Calculated properties

With r2SCAN, we obtain for 33R-SiC (space group R3m) (remark: signs depend on the cell's orientation) an electrons' part of the Pockels coefficient (r51) of 0.53 pm/V, an electrons' part of the Pockels coefficient (r13) of 0.55 pm/V, an electrons' part of the Pockels coefficient (r33) of -0.92 pm/V and an electrons' part of the Pockels coefficient (r22) of -0.07 pm/V.